{"compound": "MoP", "space_group": "P-6m2", "system": "free-standing (11-20) nanofilm (thickness 1.13 nm), slab of 7 atomic layers, ordered H adlayer (5.6 atoms/nm²) on the top surface, 300 K, transport along [0001]", "method": "PBEsol on rescaled r2SCAN geometries", "remark": "not checked against measurements; functionals differ widely on its moments; for the clean film: very sensitive to the Fermi level", "ballistic conductance ratio G/G_clean (same crystallographic direction)": 1.14}